Calculated properties

compound  system  functional  remark  Si 2p binding energy shift relative to the average inside the Si layer [eV]
Si(001)–SiO₂ interface model 3  Si atom (bonded to 4 Si at 2.36 to 2.43 Å; 0.5 Å into the Si from the interface) in a stack  HSE06 ΔSCF  atoms' shifts narrowly missed their lab check; one small model of the interface; the frozen core made Si's shifts 12% too large in test molecules  0.11